First-principles data

Q: What does HSE give for Cu3Au-type PtCu₃ (remark: not checked against measurements)?
A: The Fermi surface area summed over both spins is 32.2 Å⁻², the mean Fermi velocity is 11.1 ×10⁵ m/s and the density of states at the Fermi level is 0.249 states/(eV atom).

Q: What does HSE give for beta-Ca (remark: not checked against measurements; the lattice has imaginary phonons at 295 K in one or more functionals)?
A: The Fermi surface area summed over both spins is 29.4 Å⁻², the mean Fermi velocity is 7.21 ×10⁵ m/s and the density of states at the Fermi level is 1.12 states/(eV atom).

Q: What does RPBE give for cubic Laves phase Al₂Y (remark: not checked against measurements)?
A: The Fermi surface area summed over both spins is 17.7 Å⁻², the mean Fermi velocity is 4.55 ×10⁵ m/s and the density of states at the Fermi level is 0.658 states/(eV atom).

Task: estimate the GGA-PBEsol result for LaPt [Cmcm] (remark: not checked against measurements).
Answer: Fermi surface area summed over both spins 27.8 Å⁻², mean Fermi velocity 6.45 ×10⁵ m/s and density of states at the Fermi level 0.693 states/(eV atom)

Task: estimate the r²SCAN result for NbS [P-6m2] (remark: not checked against measurements).
Answer: Fermi surface area summed over both spins 37.1 Å⁻², mean Fermi velocity 6.23 ×10⁵ m/s and density of states at the Fermi level 0.636 states/(eV atom)

Q: What does RPBE give for ScOs2 [P63/mmc] (remark: not checked against measurements)?
A: The Fermi surface area summed over both spins is 28.3 Å⁻², the mean Fermi velocity is 3.43 ×10⁵ m/s and the density of states at the Fermi level is 0.976 states/(eV atom).

Q: What does LAK give for Heusler LiRhGa₂ (remark: not checked against measurements)?
A: The Fermi surface area summed over both spins is 37.0 Å⁻², the mean Fermi velocity is 9.77 ×10⁵ m/s and the density of states at the Fermi level is 0.330 states/(eV atom).

Q: What does GGA-PBEsol give for Pt₂CuIn [P4/mmm] (remark: not checked against measurements)?
A: The Fermi surface area summed over both spins is 19.9 Å⁻², the mean Fermi velocity is 7.96 ×10⁵ m/s and the density of states at the Fermi level is 0.261 states/(eV atom).

Q: What does LAK give for Heusler AgAuZn₂ (remark: not checked against measurements)?
A: The Fermi surface area summed over both spins is 35.6 Å⁻², the mean Fermi velocity is 15.1 ×10⁵ m/s and the density of states at the Fermi level is 0.228 states/(eV atom).

Task: estimate the HSE result for AlB2-type MgB2 [P6/mmm] (remark: not checked against measurements).
Answer: Fermi surface area summed over both spins 31.4 Å⁻², mean Fermi velocity 10.3 ×10⁵ m/s and density of states at the Fermi level 0.197 states/(eV atom)

Q: What does r²SCAN give for 6R-CaSi2 [R-3m] (remark: not checked against measurements)?
A: The Fermi surface area summed over both spins is 6.72 Å⁻², the mean Fermi velocity is 6.51 ×10⁵ m/s and the density of states at the Fermi level is 0.149 states/(eV atom).

Q: What does r2SCAN+SOC give for CsCl-type ScAg (remark: not checked against measurements)?
A: The Fermi surface area summed over both spins is 30.7 Å⁻², the mean Fermi velocity is 5.78 ×10⁵ m/s and the density of states at the Fermi level is 0.689 states/(eV atom).

Task: estimate the HSE result for CaPt₅ [P6/mmm] (remark: not checked against measurements).
Answer: Fermi surface area summed over both spins 26.8 Å⁻², mean Fermi velocity 7.53 ×10⁵ m/s and density of states at the Fermi level 0.433 states/(eV atom)

Q: What does HSE give for ThCr2Si2-type YIr₂Si₂ (remark: not checked against measurements)?
A: The Fermi surface area summed over both spins is 17.0 Å⁻², the mean Fermi velocity is 8.34 ×10⁵ m/s and the density of states at the Fermi level is 0.232 states/(eV atom).

Task: estimate the r2SCAN+SOC result for L21 Ni₂HfAl (remark: not checked against measurements).
Answer: Fermi surface area summed over both spins 31.0 Å⁻², mean Fermi velocity 4.31 ×10⁵ m/s and density of states at the Fermi level 0.663 states/(eV atom)

Q: What does RPBE give for Ni₃Si [Pm-3m] (remark: not checked against measurements)?
A: The Fermi surface area summed over both spins is 11.1 Å⁻², the mean Fermi velocity is 1.70 ×10⁵ m/s and the density of states at the Fermi level is 0.585 states/(eV atom).